DFT results

At the HSE06 on r²SCAN+rVV10 geometries level, In2SeTe (GaSe structure) bilayer, AbbA BccB, layers ordered Te-In-In-Se then Se-In-In-Te going up (stacking written from the bottom layer up, anion sites capitalized) (remark: not checked against measurements) shows a site-averaged interlayer electrostatic potential difference φ_upper − φ_lower of 26.2 mV.
At the rev-vdW-DF2 with spin-orbit coupling level, a stack of two α-In2Se3-type Al2Te3 quintuple layers in the AcBbA BcCaB configuration with their tetrahedrally coordinated sides toward the van der Waals gap (stacking written from the bottom layer up, anion sites capitalized) (remark: not checked against measurements) shows a site-averaged interlayer electrostatic potential difference φ_upper − φ_lower of -22.7 mV.
At the HSE06 on r²SCAN+rVV10 geometries level, a stack of two α-In2Se3-type Ga2Te3 quintuple layers in the AcBbA BcCaB configuration with their tetrahedrally coordinated sides toward the van der Waals gap (stacking written from the bottom layer up, anion sites capitalized) (remark: not checked against measurements; a layer's own planes slip at some shifts, so it may keep its form only by symmetry) shows a site-averaged interlayer electrostatic potential difference φ_upper − φ_lower of -36.1 mV.